Simulation summary

Rb2ZnF6 (space group Fm-3m), at the lattice parameters of Rb2HgF6 by vdW-DF-cx (remark: doubtful: a missing or small moment may come from starting with too little spin, or none) => density of states within about 0.2 eV of the Fermi level 1.552 states/eV per atom
ZrMoN (space group P4/nmm), at 4 GPa by r2SCAN => density of states within about 0.2 eV of the Fermi level 0.393 states/eV per atom
YCdGa (space group P63mc), at 4 GPa by PBEsol => density of states within about 0.2 eV of the Fermi level 0.172 states/eV per atom
Ta2V2GeSi (space group P4mm) by r²SCAN-L => density of states within about 0.2 eV of the Fermi level 0.564 states/eV per atom